First-principles data

Task: estimate the HSE06 result for YSF (space group C2/m).
Answer: mean bond length at the S site for 7-fold coordination 2.914 angstrom

Task: estimate the PET-OMat-S (machine-learned potential) result for HfZrNi2Au2Al2 (space group P3m1) (1 + 1 superlattice).
Answer: arithmetic mean of the Voigt and Reuss shear moduli 56.27 GPa, VRH-averaged elastic modulus E 148.9 GPa, maximum zone-centre phonon frequency ω_max of the modelled cell 305.4 1/cm, polycrystalline Poisson's ratio ν (Hill average) 0.323, longitudinal wave speed cL in a polycrystal 4.542 km/s and polycrystalline transverse sound velocity 2.324 km/s

Task: estimate the r²SCAN result for Pd2MgSrSi2 (space group P-3m1).
Answer: ρ 5.435 g/cm³, average nearest-neighbor distance ⟨dNN⟩ 2.665 angstrom, a 4.275 angstrom, c-axis lattice parameter 7.354 angstrom and mean bond length at the Pd site for 7-fold coordination 2.615 angstrom

Q: What does MACE-MPA-0 (machine-learned potential) give for TiHfY6O2 (space group P4/mmm) (1/1 superlattice)?
A: The K0 is 78 GPa.

Q: What does LDA give for GeSeS (space group P2_1/c) (2/2 superlattice)?
A: The CBM effective mass is 0.71 m0.

Task: estimate the r²SCAN+D3(BJ)-ATM result for Ti2MgZnGa2 (space group P-3m1) (2 + 2 superlattice).
Answer: D(E) averaged from about 0.4 eV below to about 0.4 eV above EF 0.503 states/eV per atom

Task: estimate the PET-OMAD-S (machine-learned potential) result for Cd2NaKSb2 (space group P-3m1).
Answer: K0 23 GPa

Task: estimate the MACE-MPA-0+D3(BJ) (machine-learned potential) result for Lu2H2ClI3 (space group P3m1).
Answer: ΔHf -1.63 eV atom⁻¹